Calculated properties

## MnFeGaAs (P2₁), (010) biaxial strain, ε = +1.5%
PBEsol results
longest As–neighbour distance in the first coordination sphere: 3.025 Å
relative change in the (010) interplanar spacing: -1.157 %

## InGaPAs (Cm), (001) biaxial strain, ε = -0.75%
PBE results
longest As–neighbour distance in the first coordination sphere: 2.643 Å
relative change in the (001) interplanar spacing: 0.576 %

## PtCuAsS₂ (Cmc2₁), under uniaxial strain of -2.4% in the [010] direction
r2SCAN results
longest As–neighbour distance in the first coordination sphere: 2.460 Å
strain averaged over the two transverse directions: 0.752 %

## GaAl₅As₆ (Pmm2), (001) biaxial strain, ε = +3%
PBE results
longest As–neighbour distance in the first coordination sphere: 2.521 Å
relative change in the (001) interplanar spacing: -2.878 %

## silver arsenide (Ag₃As) (Pmm2)
r2SCAN results
longest As–neighbour distance in the first coordination sphere: 2.998 Å

## In4Ga2PAs5 (C2), +0.75% biaxial strain in the (001) plane
PBEsol results
longest As–neighbour distance in the first coordination sphere: 2.629 Å
relative change in the (001) interplanar spacing: -0.809 %

## SbNb₂AsO₁₀ (Pm), (001) biaxial strain, ε = +3.6%
r2SCAN results
longest As–neighbour distance in the first coordination sphere: 2.246 Å
relative change in the (001) interplanar spacing: -1.524 %

## ordered GaP₀.₅As₀.₅ (Cmm2), under uniaxial strain of -2% in the [100] direction
PBEsol results
longest As–neighbour distance in the first coordination sphere: 2.444 Å
strain averaged over the two transverse directions: 0.457 %

## Al₇Ga₂P₃As₆ (Cm), under uniaxial strain of -3% in the [100] direction
PBEsol results
longest As–neighbour distance in the first coordination sphere: 2.454 Å
strain averaged over the two transverse directions: 0.796 %

## Ga₃AsSb₂ (Imm2), (001) biaxial strain, ε = +2.4%
PBEsol results
longest As–neighbour distance in the first coordination sphere: 2.540 Å
relative change in the (001) interplanar spacing: -2.351 %

## CsKCr₄As₄ (C2/m), at 3 GPa
PBE results
longest As–neighbour distance in the first coordination sphere: 2.483 Å
ΔV/V_0: -5.077 %

## InGa₃As₃Sb (Cm), under uniaxial strain of +3% in the [001] direction
r2SCAN results
longest As–neighbour distance in the first coordination sphere: 2.634 Å
strain averaged over the two transverse directions: -0.665 %

## In₂AlAs₂Sb (Imm2), under uniaxial strain of +2% in the [001] direction
LDA results
longest As–neighbour distance in the first coordination sphere: 2.635 Å
strain averaged over the two transverse directions: -0.664 %

## zinc pyroarsenate (Zn₂As₂O₇) (C2/m), (010) biaxial strain, ε = +2.4%
PBE results
longest As–neighbour distance in the first coordination sphere: 1.754 Å
relative change in the (010) interplanar spacing: -2.508 %

## ordered InP₀.₇₅As₀.₂₅ (Amm2)
PBEsol results
longest As–neighbour distance in the first coordination sphere: 2.612 Å

## ordered AlP₀.₅As₀.₅ (Cm), at 1.5 GPa
PBEsol results
longest As–neighbour distance in the first coordination sphere: 2.444 Å
ΔV/V_0: -1.801 %